At the transition-state theory on HSE06-D3(BJ)//r²SCAN+rVV10 (no better than guessing on published processes) level, the initial uptake of BCl3 with no inhibitor on bare Si(100), with buckled dimers (p(2×2)) versus dried amorphous SiO2, with strained, exposed Si and 1.4 free OH per nm² (precursor at 10 Pa) (remark: r2SCAN+rVV10 missed its lab check on sticking probabilities; first steps on ideal surfaces, not a film's selectivity; one patch of a glass that a learned potential made; the limits are for a further step that takes 1 s or no time; the slab has a lower form; this approach missed its lab check on selectivity; uptake on bare Si may be too high) shows a lower bound of the base-10 logarithm of the relative uptake rate on bare silicon versus dried SiO2 at 500 °C of 1.0, a lower bound of the base-10 logarithm of the relative uptake rate on bare silicon versus dried SiO2 at 600 °C of -0.5, an upper bound on the difference in log10 uptake rate at 500 °C (bare Si minus dried SiO2) of 3.1 and an upper bound on the difference in log10 uptake rate at 600 °C (bare Si minus dried SiO2) of 5.4.